formula, symmetry, system, theory, density of electronic states g(E) within roughly 0.4 eV on either side of the Fermi level [states/eV per atom]
MoRuCoSi3, "R3m, No. 160", "W-on-Mo substitution (WMo) (4-fold site), substituted fraction x = 1/6", r2SCAN+rVV10, 0.328